crystal	space group	case	theory	result
NaBaBi	#189	at a temperature of 600 K	r2SCAN+rVV10	lattice thermal conductivity (a) 0.83 W/(m K); lattice thermal conductivity (b) 0.83 W/(m K); lattice thermal conductivity (c) 1.1 W/(m K)
BaCuIn2Sn	#107	-	r²SCAN	superconducting gap 0.023 meV; London penetration depth 52 nm; coherence length 5000 nm; Sommerfeld coefficient with phonon enhancement 5.9 mJ/(K² mol of formula units); states of both spins at Fermi level 0.36 per eV per atom; plasma energy 4.5 eV